Calculated properties

- MnCuPo₂ [P4/nmm]: r2SCAN net magnetic moment μ 0.00 μB per atom
- Fe2AlVO6 [R3]: r2SCAN+U volume 9.8 Å3/atom
- K₂Nb₃SbO₁₁ [P1]: r2SCAN calculated energy gap 3.09 eV
- Ag₁₂CuAu₃Te₆S₂ [R32]: HSE06 calculated direct gap Eg^dir 0.76 eV